LaAcO2Te (space group Cmcm) was studied in HSE06, where its theoretical least direct gap equals 1.29 eV, its theoretical band gap with spin-orbit coupling equals 1.15 eV, its density equals 6.19 g/cm³ and its energy above competing phases equals 648 meV/atom.